Computed values

When a Ga atom (bonded to 6 O; to 5 O without the defect; 3.37 Å from the defect) at interstitial H (charge -1; as H on metal; nearest metals Zn at 1.7 Å, Ga at 1.9 Å, Ga at 2.5 Å, Ga at 2.8 Å and Zn at 3.1 Å) in a-InGaZnO (In:Ga:Zn = 1:2:1) is calculated with HSE06 on r2SCAN geometries (remark: such values missed their lab check; a learned potential made the glass; usually not the lowest form at this charge; includes a lasting rearrangement of the glass), the C_Q(⁷¹Ga) is -8.1 MHz.
When a C atom (bonded to 2 H, O and C) of intact adsorbed BuOH on p(2×1)-O/Mo(110) (0.5 ML, threefold hollow) (θ = 0.89 nm⁻²) is calculated with PBEsol ΔSCF on r2SCAN+rVV10 geometries (remark: its lab check passed, but had no case like this), the C 1s core-level binding energy (CLBE, Fermi-level reference, aligned to one measured peak) is 286.48 eV.